- the transition state of the gas-phase ligand exchange Ru(Me-amd)2(CO)2 + Si2H6 → RuH(Me-amd)(CO)2 + CH3NC(CH3)N(CH3)SiH2SiH3, singlet path, step 2 of 2; Me-amd: N,N'-dimethylacetamidinate: ωB97X-D3(BJ) Ru-N bond length (bond that breaks during the reaction) 2.10 angstrom, Mayer bond index of the Ru-N bond that the reaction cleaves 0.85, Si-H bond length (bond that breaks during the reaction) 1.78 angstrom, Mayer bond index of the Si-H bond that the reaction cleaves 0.33, ruthenium–hydrogen distance for the bond that the reaction forms 1.64 angstrom, ruthenium-hydrogen bond order from Mayer analysis for the bond that the reaction forms 0.55
- gaseous Ru(NH2)3, name: triamidoruthenium: ωB97X-D3(BJ) Ru–N distance (center to ligand) 1.867 angstrom, nitrogen–ruthenium–nitrogen angle 120 degrees
- gaseous Ru(NMe2)⁺, quintet, cation of: (dimethylamido)ruthenium: ωB97X-D3(BJ) (remark: a ground state's spin is unsure) r(Ru-N) 1.929 angstrom
- gaseous Ru(Me-amd)(CO)2⁻, singlet, anion of: dicarbonyl(N,N'-dimethylacetamidinato)ruthenium: ωB97X-D3(BJ) Ru–N distance (center to ligand) 2.165 angstrom, Ru–C distance (center to ligand) 1.814 angstrom, carbon–ruthenium–carbon angle 89 degrees, θ<sub>min</sub>(C–Ru–N) 105 degrees, maximum C-Ru-N angle 166 degrees, nitrogen–ruthenium–nitrogen angle 62 degrees
- reactant complex of the gas-phase ligand exchange Ru(Me-amd)2(CO)2 + BH3 → RuH(Me-amd)(CO)2 + BH2N(C(CH3)(NCH3))(CH3), singlet; Me-amd: N,N'-dimethylacetamidinate: ωB97X-D3(BJ) Ru-N bond length (bond that breaks during the reaction) 2.09 angstrom, Mayer bond index of the Ru-N bond that the reaction cleaves 0.83, B-H bond length (bond that breaks during the reaction) 1.22 angstrom, Mayer bond index of the B-H bond that the reaction cleaves 0.93, ruthenium–hydrogen distance for the bond that the reaction forms 3.29 angstrom, ruthenium-hydrogen bond order from Mayer analysis for the bond that the reaction forms 0.00
- gaseous Ru(Me-amd)2, name: bis(N,N'-dimethylacetamidinato)ruthenium: ωB97X-D3(BJ) Ru–N distance (center to ligand) 2.062 angstrom, smallest N–Ru–N bond angle 64 degrees, ∠(N–Ru–N)_max 180 degrees
- the transition state of the gas-phase ligand exchange Ru(Me-amd)2(CO)2 + AlH3 → RuH(Me-amd)(CO)2 + AlH2(Me-amd), singlet path, step 1 of 2; Me-amd: N,N'-dimethylacetamidinate: ωB97X-D3(BJ) Ru-N bond length (bond that breaks during the reaction) 2.08 angstrom, Mayer bond index of the Ru-N bond that the reaction cleaves 0.67, Al-H bond length (bond that breaks during the reaction) 1.63 angstrom, Mayer bond index of the Al-H bond that the reaction cleaves 0.80, ruthenium–hydrogen distance for the bond that the reaction forms 2.61 angstrom, ruthenium-hydrogen bond order from Mayer analysis for the bond that the reaction forms 0.11
- gaseous Ru(Me-amd)⁺, triplet, cation of: (N,N'-dimethylacetamidinato)ruthenium: ωB97X-D3(BJ) Ru–N distance (center to ligand) 1.952 angstrom, nitrogen–ruthenium–nitrogen angle 66 degrees
- transition state of the gas-phase silylation Ru(Me-amd)2(CO)2 + SiH4 → Ru(Me-amd)(SiH3)(CO)2 + HMe-amd, singlet path; HMe-amd: N,N'-dimethylacetamidine, Me-amd: N,N'-dimethylacetamidinate: ωB97X-D3(BJ) bond-breaking Ru···N distance 2.11 angstrom, order of the breaking ruthenium-nitrogen bond from Mayer analysis 0.56, bond-breaking H···Si distance 1.66 angstrom, order of the breaking hydrogen-silicon bond from Mayer analysis 0.42, forming Ru–Si bond length 2.49 angstrom, Mayer bond order of the forming Ru-Si bond 0.63
- gas-phase reaction RuCp2 + Si(NH2)4 → Ru(NHSi(NH2)3)Cp + CpH, second reactant: a molecular model of an amino group; surface modeled: silicon nitride: ωB97X-D3(BJ) (remark: the new group bends back onto the metal, which a surface may not allow) length of the new ruthenium–nitrogen bond in the first reaction product 1.97 angstrom, Mayer bond order of the new Ru-N bond in the first product 0.68, Hirshfeld partial charge on the Ru atom of the first product 0.30 e
- gaseous Ru(NMe2)⁻, triplet, anion of: (dimethylamido)ruthenium: ωB97X-D3(BJ) r(Ru-N) 1.937 angstrom